r2SCAN+rVV10 run on C7H6ClN5Zn (P2_1/c, no. 14) finished: electron mass (at 18° from the normal to the bc plane) = 12 m_e, electron mass (along b) = 20 m_e, electron mass (at 18° from c) = 20 m_e
DFT-r2SCAN run on Ca3Ag4Si2 (C2/m) finished: bulk modulus = 48 GPa
r2SCAN+rVV10 run on wurtz-stannite AgCd2GaSe4 (Pmn2_1, no. 31) finished: shear modulus = 15.3 GPa, Young's modulus = 42.1 GPa, Poisson ratio = 0.38, density = 5.64 g/cm³, hydrostatic bulk modulus = 56.3 GPa, universal anisotropy index = 0.24 [observed: AgCd2GaSe4 (orthorhombic wurtzite superstructure): density = 5.763 g/cm³ (calculated from lattice parameters)]
DFT-r2SCAN run on MgCu3Zn3 (P6_3/m, no. 176) finished: nearest neighbours (Cu–Zn) = 2.51 Å, nearest neighbours (Mg–Cu) = 2.65 Å
DFT-r2SCAN run on Hf5Rh4Zn (P4/mmm, no. 123) finished: volume = 17.3 Å³ per atom
r2SCAN+rVV10 run on KH2S4 (P1, no. 1) finished: nearest neighbours (H–S) = 1.36 Å, nearest neighbours (S–S) = 2.07 Å, nearest neighbours (K–S) = 3.05 Å
DFT-r2SCAN run on Sc2PdSi3 (Cm, no. 8) finished: states at the Fermi level = 0.39 per eV per atom
r2SCAN+U shifted to the HSE06 gap run on Ba2YFeO6 (Fm-3m, no. 225) finished: refractive index at long wavelengths = 2.44, electronic permittivity = 5.96, refractive index at 589 nm = 2.80, onset of direct absorption at 1 per μm = 2.34 eV, calculated onset above band gap = 0.36 eV, onset of direct absorption at 10 per μm = 2.49 eV
DFT-r2SCAN run on ZrPd5Ga2 (I4/mmm, no. 139) finished: states at the Fermi level = 0.31 per eV per atom
DFT-r2SCAN run on Sc3NSe (Cmcm) finished: absorption of a small sphere in water (400 to 700 nm) = 22 μm²/μm³, absorption of a small sphere in water (700 to 1350 nm) = 8.1 μm²/μm³
DFT-r2SCAN run on Ca3Mg7Al2 (R-3m) finished: mean Bader charge (Ca) = 1.29 e, mean Bader charge (Mg) = 0.31 e, mean Bader charge (Al) = -3.00 e
DFT-r2SCAN run on Ni3As2 (Ibam, no. 72) finished: nearest neighbours (Ni–As) = 2.32 Å